Calculated properties

Crystal  Symmetry  System  Theory  Average volume per atom [Å3/atom]
Si3C2Ge  P3m1  at 0.5 GPa  rev-vdW-DF2  13.9
Pb2SiC  Pmm2  -1.2% uniaxial strain along [001]  rev-vdW-DF2  23.3